SiFI2* → SiI2* + F* on the Si-terminated C54-TiSi2(111) surface / RPBE//rev-vdW-DF2 (remark: not checked against measurements) / energy change of the surface reaction, each species adsorbed on its own 0.14 eV
non-crystalline Al2O3 with 7.2 surface OH groups per square nanometer, reaction OH* + OctSH → C8H17S* + H2O (OctSH = 1-octanethiol), A = 2.22 nm² per cell / HSE06-D3(BJ)//r2SCAN+rVV10 (remark: not checked against measurements; one patch of a glass that a learned potential made; the slab has a lower form) / final-state energy with products adsorbed, relative to reactants at infinite separation -0.59 eV / reaction energy from the separated reactants to the separated products -0.27 eV / ΔE_rxn (separated reactants → separated products, surface annealed) -0.40 eV / product desorption energy 0.32 eV